First-principles data

When fluorite-type PtAl$_{2}$ [Fm$\bar{3}$m] is calculated with sX-LDA, the theoretical band-gap energy is 0.0 eV. In experiments on it, the band gap is 0 eV (a metal, no gap).

We ran r²SCAN+SOC on the (0001) face of La$_{2}$Pd$_{6}$P [R$\bar{3}$m] (thickness t = 5.7 Å) and found that its surface energy σ is 1.0 J m⁻².

When the (010) face of ZrMo$_{3}$C$_{2}$N$_{2}$ [C2/m] (thickness t = 4.4 Å) is calculated with DFT-r2SCAN, the DOS within ~0.2 eV of E$_{F}$ is 0.435 states/eV per atom.

We ran DFT-HSE06 on a neutral P-on-As antisite (site 2 of 5) in Ga8P3As5 [Cm] (32-atom cell) and found that its theoretical largest energy gap near the Fermi level is 1.893 eV and its theoretical energy gap between occupied and unoccupied states is 1.893 eV.

We ran DFT-HSE06 on a zinc substitutional on indium (ZnIn) in InAlBi$_{2}$ [I$\bar{4}$2d] (1-in-8 replacement) and found that its theoretical energy gap between occupied and unoccupied states is 0.000 eV.

We ran DFT-r2SCAN on a neutral iodine-on-bromine antisite (IBr) in Cs$_{2}$SnBr$_{4}$I$_{2}$ [I4/mmm] (36-atom supercell, referenced to the pure elements) and found that its defect formation enthalpy ΔH$_{f}$ is 0.5 eV.

We ran DFT-r2SCAN on the (100) face of SrPdAuAs$_{2}$ [P4/nmm] (thickness t = 4.5 Å) and found that its theoretical band-gap energy is 0.0 eV.

We ran DFT-HSE06 on a (110) slab of Y$_{3}$Pt$_{2}$Ni (thickness ≈ 12 Å, indexed as {110} in the underlying cubic cell, Ir substituted for the outermost Pt) and found that its workfunction is 3.3 eV.